HSE gives the Be_Hf defect in monoclinic hafnium oxide (space group P2₁/c, #14) (net spin 0 μB at charge 0 and 1 μB at charge -1, in a metastable form at charge -1) (remark: it has rearranged away from the named sites; the same atoms are lower as another defect; one charge is never the lowest (negative U); such values missed their lab check) a Franck–Condon energy E_FC in final charge state -1, from the ground-state geometry of initial charge state 0 of 3.96 eV.